First-principles data

SrSeF6 [R-3m] by r2SCAN meta-GGA → rate of change of the band gap with pressure -10.1 meV/GPa, calculated hydrostatic deformation potential of the gap (dE_g/dlnV) 0.64 eV, calculated dE_g^dir/d ln V 0.51 eV, modulus of hydrostatic compression 63.2 GPa